DFT results

r²SCAN gives the C interstitial at the Si-terminated NiSi2(111)–N-terminated TiN(111) coincidence interphase boundary (minimum-energy site, areal solute density 1/0.88 nm⁻², commensurate 7:12 surface cells, θ = 10.9°, ε(TiN) = -2.8%, -2.8%) (remark: an idealized interface, with no sites tried inside the TiN) a shortest C-N distance from the solute of 1.30 Å, a Bader charge of the C solute of -0.11 e and a Voronoi volume of the C solute of 10.9 Å³.